{"compound": "bare InAs(110)", "system": "etch step *InBr2 + HBr(g) → *InBr2-Br + H (on 1 Br) (HBr splitting its H-Br bond; once the site has reacted with 2 HBr), 1.57 nm² cell", "method": "r2SCAN+rVV10", "remark": "the reference surface relaxed to a lower form; the saddle covers only a later part of the step; the site starts with other ligands than the equation's", "In-Br distance at the transition state (a bond that the reaction forms) [Å]": 2.85, "bromine–hydrogen separation in the transition state for the bond that breaks [Å]": 1.56}